First-principles data

PBEsol on r²SCAN geometries gives one impact of a neutral 25 eV Ar atom on H-terminated Si(111) with 5.2 H per nm² replaced by Br (normal-incidence trajectory, lateral offset 0.73 Å from Br (2.2 Å above top) and 0.72 Å from Si (at top), T = 0 K) (remark: not checked against measurements; one trajectory, not a mean) a net impact-induced energy change after slab relaxation, counting departed species at rest and taking the unimpacted slab plus free projectile as zero of 3.62 eV. PW6B95-D3(BJ)//ωB97X-D3(BJ) gives the reactant-complex minimum on the gas-phase potential energy surface for the protolysis ScBr3 + CH3C(O)OH → Sc(CH3C(O)O)Br2 + HBr (singlet state) (remark: not checked against measurements) a 298 K enthalpy referenced to the isolated reactants of -160.3 kJ/mol.